crystal, space group, method, refractive index at 589 nm in a direction 6° from the a axis, "n (λ = 589 nm, E nearly ⊥ ab)", index of refraction along b at a wavelength of 589 nm
NiGeS₃, "C2/m, #12", r2SCAN+rVV10 shifted to the HSE06 gap, 2.59, 2.77, 2.95